First-principles data

With r2SCAN, we obtain for NiPt$_2$Sn$_4$ (R$\bar{3}$m) a bulk modulus B$_0$ of 119 GPa.
With r2SCAN shifted to the HSE06 gap, we obtain for Li$_3$LaAs$_2$ (P$\bar{3}$m1) a static index of refraction (electronic only) of 3.25, an optical dielectric constant of 10.6, a n at 589 nm of 3.74, a birefringence Δn at long wavelengths of 0.020, a refractive-index anisotropy at 589 nm of 0.163 and a photon energy hν at the 1 per micron onset of direct absorption of 1.39 eV.
Calculations on C$_{13}$H$_{15}$NO$_5$S (P$\bar{1}$) with r2SCAN+rVV10 yield a minimum C–H interatomic distance of 1.08 Å, a minimum C–O interatomic distance of 1.21 Å, a NN C–C separation of 1.37 Å, a minimum C–N interatomic distance of 1.42 Å and a minimum O–S interatomic distance of 1.44 Å.
Calculations on Fe$_3$Sn (I4/mmm) with r2SCAN yield a magnetic moment on the tin atom of -0.07 μ_B.
Calculations on RbLiSnSe₃ (P2₁/m, No. 11) with r2SCAN+rVV10 shifted to the HSE06 gap yield a refractive index n at 18° from [100] (λ = 589 nm) of 2.67, a refractive index n$_b$ at 589 nm of 2.92 and a RI at 589 nm (40° from the c axis) of 3.25.
Calculations on C12H11N5O (P21) with r2SCAN yield a bandgap (r2SCAN, SOC not included) of 2.66 eV.
Calculations on C8H16BaN4O9S2 (P-1) with r2SCAN+rVV10 yield a minimum Ba–O interatomic distance of 2.72 Å.
With r2SCAN, we obtain for HfMn4Ga (F-43m) a d ln M/d ln V of 1.99 and a hydrostatic bulk modulus of 77.7 GPa.
With r2SCAN, we obtain for LaTi$_4$N$_6$ (Cmcm) an average interband contribution to Im(ε) in the 800–2500 nm range of 8.4.
Calculations on Rh$_4$Zn$_3$Si (R$\bar{3}$m) with r2SCAN yield an average interband contribution to Im(ε) in the 800–2500 nm range of 17.
Calculations on zinc-blende indium nitride with r2SCAN yield a Pugh's ductility index (B/G) of 2.54, a longitudinal speed of sound of 5.57 km s⁻¹, a transverse wave speed c$_T$ of 2.83 km s⁻¹, an average speed of sound of 3.17 km s⁻¹, a Θ$_D$ of 378 K and a κ$_{ph}$,min of 1.0 W m⁻¹ K⁻¹. When InN (P63mc) is measured, the Debye temperature is 660 K (298 K).
With r2SCAN+U+rVV10, we obtain for RbCrI$_3$ (C2/c) an effective valence band density of states (300 K) of 2.4e+20 cm⁻³, an energy separation to the next valence band of the same spin of 0.00 eV and an absolute energy difference between the majority- and minority-spin VBMs of 0.06 eV.
Calculations on Ba$_4$GaBi$_8$ (Pmm2) with r2SCAN+rVV10 yield a theoretical band gap including spin-orbit coupling of 0.00 eV.
With r2SCAN, we obtain for Zr$_9$Al$_4$O$_3$ (P6$_3$/mmc) a D(E$_F$) of 0.70 per eV per atom.
Calculations on ScZrRhZn (F$\bar{4}$3m) with r2SCAN yield a Bader volume averaged over Sc sites of 10.8 Å^3, a Bader volume averaged over Zr sites of 15.0 Å^3, a Bader volume averaged over Rh sites of 26.3 Å^3 and a Bader volume averaged over Zn sites of 19.0 Å^3.
With r2SCAN, we obtain for ScFeB$_4$ (Pbam) a NN B–B separation of 1.68 Å, a minimum Fe–B interatomic distance of 2.12 Å and a minimum Sc–B interatomic distance of 2.47 Å.
With r2SCAN, we obtain for Zr$_2$Al (Cmcm) an atomic volume of 20.7 Å³/atom.
Calculations on BaAu2GeS4 (C2221) with r2SCAN yield an electron effective mass of 0.36 m₀.
With r2SCAN+U shifted to the HSE06 gap, we obtain for double perovskite Sr$_2$MnMoO$_6$ (P2$_1$/c) a refractive index at 589 nm nearly parallel to a* of 2.51, a RI at 589 nm (10° from the c axis) of 2.53 and a refractive index n$_b$ at 589 nm of 2.54.
Calculations on Pd$_3$Cu$_2$Ag (P4/mmm) with r2SCAN yield a small-sphere absorption in water over the 400–700 nm range of 21 μm²/μm³ and a small-sphere absorption in water over the 700–1350 nm range of 5.3 μm²/μm³.
With r2SCAN, we obtain for Li$_2$PtIn (F$\bar{4}$3m) an average Li Bader charge of 0.85 e, an average Pt Bader charge of -1.81 e and an average In Bader charge of 0.10 e.
With r2SCAN, we obtain for RuAl$_8$ (I4/mmm) a λ at the reflectance dip of 460 nm and a reflectance at the dip of 64 %.
Calculations on K$_5$TlCl$_6$ (C2/m) with r2SCAN+rVV10 yield a hole eff. mass (11° from [101]) of 4.1 m₀, a hole eff. mass (11° from [10$\bar{1}$]) of 7.3 m₀ and an effective mass of holes in the b direction of 27 m₀.
Calculations on Cs6TcP4 (P63mc) with r2SCAN+rVV10 yield a largest on-site spin moment (sphere-integrated) of 0.18 μ_B.
With r2SCAN, we obtain for Mg$_2$IrAu (P4/mmm) an unscreened Drude plasma energy of 5.58 eV, a lowest bare plasma energy over all polarisations of 5.34 eV, a lowest plasmon energy of 12.64 eV, a plasmonic figure of merit −ε′/ε″ at 633 nm of 0.84, a total solar absorptance of an opaque surface of 33 % and a light transmittance τ$_v$ of a 10 nm layer of 27 %.
With r2SCAN, we obtain for KCoVSe$_3$ (P2$_1$/m) an E$_f$ of -0.91 eV/atom.
With r2SCAN+rVV10 shifted to the HSE06 gap, we obtain for RbPaF$_6$ (Cmme) a static index of refraction (electronic only) of 1.50, an optical dielectric constant of 2.26, a n at 589 nm of 1.52, a birefringence Δn at long wavelengths of 0.056, a refractive-index anisotropy at 589 nm of 0.058 and an Abbe coefficient of 60.
With r2SCAN, we obtain for ZrPdGa2 (Cmcm) a Zr-site V$_{zz}$ of -0.85 ×10²¹ V/m², a (V$_{xx}$ − V$_{yy}$)/V$_{zz}$ at the Zr site of 0.57, a magnitude of the Zr quadrupole coupling constant of 3.64 MHz, a highest ν$_{NQR}$(Zr) of 1.03 MHz, a Pd-site V$_{zz}$ of 4.83 ×10²¹ V/m² and a (V$_{xx}$ − V$_{yy}$)/V$_{zz}$ at the Pd site of 0.23.
Calculations on Bi$_6$ZrO$_{12}$ (R$\bar{3}$) with HSE06 yield a highest O on-site moment magnitude within atom-centered spheres of 0.17 μ_B.
With r2SCAN+rVV10 shifted to the HSE06 gap, we obtain for C$_{20}$H$_{16}$ClNO (P$\bar{1}$) a refractive index n at 23° from [010] (λ = 589 nm) of 1.72, a refractive index n at 32° from [100] (λ = 589 nm) of 2.00 and a RI at 589 nm (24° from the c axis) of 2.02.
Calculations on Ti$_3$CoAl$_3$Si$_2$ (P$\bar{6}$2m) with r2SCAN yield a product of resistivity and electron mean free path along the least favourable axis of 25.9 ×10⁻¹⁶ Ω m² and a spin polarization of the current of -15 %.
With r2SCAN+U, we obtain for K$_2$NaVOF$_5$ (I4mm) an effective mass of holes in the a–b plane of 9.3 m₀.